{"formula": "U2Sb2BiAs", "sg": "P-4m2", "xc": "PBEsol+SOC", "magnetic moment per atom [μ_B/atom]": 0.44}
{"formula": "Mn6Ge2P", "sg": "P-62m", "case": "(10-10) surface plane, film thickness 10.9 Å", "xc": "HSEsol", "magnetic moment per atom [μ_B/atom]": 2.33}
{"formula": "Cu5Co2PtNi6 intermetallic", "sg": "Cm", "xc": "DFT (PBEsol)", "magnetic moment per atom [μ_B/atom]": 0.46}
{"formula": "Fe4Co", "sg": "Fmmm", "case": "(010) surface, 4.0 Å film", "xc": "DFT (PBEsol)", "magnetic moment per atom [μ_B/atom]": 2.43}
{"formula": "LiCrGe2O6", "sg": "C2/c", "xc": "BEEF-vdW", "magnetic moment per atom [μ_B/atom]": 0.30}
{"formula": "Fe2Ir2Rh2Pt3", "sg": "Cm", "xc": "DFT-LDA", "remark": "not the ground state", "magnetic moment per atom [μ_B/atom]": 0.61}
{"formula": "V6WO12", "sg": "R-3", "case": "(11-20) surface, 8.9 Å film", "xc": "HSE06 hybrid DFT", "magnetic moment per atom [μ_B/atom]": 0.63}
{"formula": "Rb2LiCrI6", "case": "(10-10) film, about 14 Å thick (on the ordered crystal's own axes)", "xc": "SOGGA", "magnetic moment per atom [μ_B/atom]": 0.30}
{"formula": "In2MnZr2S6 (indium manganese zirconium sulfide)", "sg": "C2/m", "case": "(010) surface plane, film thickness 5.4 Å", "xc": "r2SCAN meta-GGA", "remark": "not the ground state", "magnetic moment per atom [μ_B/atom]": 0.45}
{"formula": "FeCo5Al4", "case": "(110) film, about 8 Å thick, with Sn for the outermost Al", "xc": "HSE06 hybrid DFT", "magnetic moment per atom [μ_B/atom]": 0.90}
{"formula": "Ru2Co intermetallic", "sg": "P-6m2", "case": "(11-20) surface plane, film thickness 6.6 Å", "xc": "HSE06 hybrid DFT", "magnetic moment per atom [μ_B/atom]": 1.30}
{"formula": "ZrCo4P2 (zirconium cobalt phosphide)", "sg": "P4_2/mnm", "case": "(001) surface plane, film thickness 8.7 Å", "xc": "r2SCAN meta-GGA", "magnetic moment per atom [μ_B/atom]": 0.77}
{"formula": "VMoMn2Co12", "sg": "Imm2", "xc": "DFT (PBEsol)", "remark": "doubtful: two programs disagree under PBEsol", "magnetic moment per atom [μ_B/atom]": 0.16}
{"formula": "Pu4SbP3", "sg": "Pm-3m", "xc": "r2SCAN meta-GGA", "magnetic moment per atom [μ_B/atom]": 2.49}
{"formula": "double perovskite Ba2HoTaO6", "case": "(110) surface plane, film thickness 5.9 Å", "xc": "MS1", "magnetic moment per atom [μ_B/atom]": 0.40}
{"formula": "LiTiTe2 (lithium titanium telluride)", "sg": "P-3m1", "xc": "r2SCAN meta-GGA", "magnetic moment per atom [μ_B/atom]": 0.25}
{"formula": "NaNiO2", "sg": "Pmmn", "case": "(100) surface, 5.6 Å film", "xc": "HSE12", "magnetic moment per atom [μ_B/atom]": 0.50}
{"formula": "Co2PdNi2 intermetallic", "case": "(10-11) thin film, approximately 9 Å thick, indexed in the ordered unit cell, with Pt on the outermost Pd sites", "xc": "AM05", "magnetic moment per atom [μ_B/atom]": 1.01}
{"formula": "Co3Zn intermetallic", "sg": "R-3m", "case": "(11-20) surface plane, film thickness 3.8 Å", "xc": "HSE06 hybrid DFT", "magnetic moment per atom [μ_B/atom]": 1.44}
{"formula": "hexagonal perovskite RbCoCl3", "case": "(11-20) surface plane, film thickness 6.9 Å", "xc": "HISS", "magnetic moment per atom [μ_B/atom]": 0.60}
{"formula": "CoPtCu intermetallic", "sg": "I4mm", "case": "(100) surface plane, film thickness 4.0 Å", "xc": "HSE06 hybrid DFT", "magnetic moment per atom [μ_B/atom]": 0.85}
{"formula": "VSn2PtS8 (vanadium tin platinum sulfide)", "sg": "Cm", "xc": "rVV10", "magnetic moment per atom [μ_B/atom]": 0.08}
{"formula": "KNaGdTaO5", "sg": "P4/nmm", "case": "(100) surface plane, film thickness 11.3 Å", "xc": "r2SCAN meta-GGA", "magnetic moment per atom [μ_B/atom]": 0.78}
{"formula": "BaFeO6I", "sg": "P312", "xc": "HSE12s", "remark": "not the ground state", "magnetic moment per atom [μ_B/atom]": 0.56}
{"formula": "CoPdNi2 intermetallic", "sg": "P3m1", "xc": "DFT (PBEsol)", "magnetic moment per atom [μ_B/atom]": 0.85}
{"formula": "FeCo4", "sg": "R-3m", "case": "(0001) surface, 4.0 Å film", "xc": "r2SCAN meta-GGA", "magnetic moment per atom [μ_B/atom]": 2.17}
{"formula": "YNiSiN", "case": "(100) film, about 7 Å thick (on the ordered crystal's own axes), with Cu for the outermost Ni", "xc": "HSE06 hybrid DFT", "remark": "doubtful", "magnetic moment per atom [μ_B/atom]": 0.08}
{"formula": "KGdS2", "sg": "R-3m", "case": "(11-20) surface, 6.1 Å film", "xc": "HISS", "magnetic moment per atom [μ_B/atom]": 1.75}
{"formula": "Sr8RuIrO12 (strontium ruthenium iridium oxide)", "sg": "R-3", "xc": "MVS", "magnetic moment per atom [μ_B/atom]": 0.14}
{"formula": "TiCoAl2", "sg": "R-3m", "case": "(11-20) surface, 4.1 Å film", "xc": "DFT (PBEsol)", "magnetic moment per atom [μ_B/atom]": 0.39}
{"formula": "Fe4Co3 intermetallic", "sg": "R-3m", "case": "(0001) surface plane, film thickness 17.0 Å", "xc": "DFT (PBEsol)", "magnetic moment per atom [μ_B/atom]": 2.27}
{"formula": "Sc2Co3Si (scandium cobalt silicide)", "sg": "P6_3/mmc", "case": "(10-10) surface plane, film thickness 8.6 Å", "xc": "HISS", "magnetic moment per atom [μ_B/atom]": 0.62}